DFT results

## the reaction Pt(CH3)2* → Pt(CH3)* + CH3* on Si-terminated PtSi(011) (axes b < a < c)
rev-vdW-DF2 results
remark: the barrier may be too low, as DFT didn't follow the whole path; an earlier saddle may be higher
transition-state Pt–C bond length for the bond being broken: 3.02 Å
modulus of the imaginary harmonic frequency of the transition structure on a rigid slab: 22 cm-1
net atomic Bader charges summed over the adsorbate in the transition state: -1.31 e
zero-point energy contribution to the forward activation barrier: -0.03 eV